## Hf [P63/mmc], Cr on Hf's site at the I2 stacking fault on (0001)
r2SCAN results
μ(Cr) at the nearest site to the fault plane: 3.65 μ_B
magnetic moment of Cr far from the fault: 3.57 μ_B

## NbSi2 [P6_222, #180], Cr substitutional on Nb (CrNb)
PBEsol on r²SCAN geometries results
magnetic moment on the Cr atom: 0 μ_B

## Al3Ti [I4/mmm, #139], Cr diffusing by the vacancy mechanism, starting from Cr_Al + V_Al, lowest-energy pair with Cr moved to the Ti site
PBEsol on r²SCAN geometries results
μ(Cr) at the transition state: 2.31 μ_B

## TaB2 [P6/mmm, #191], Cr diffusing by the vacancy mechanism, replacing tantalum, with a tantalum-site vacancy as its partner
PBEsol on r²SCAN geometries results
μ(Cr) at the transition state: 0 μ_B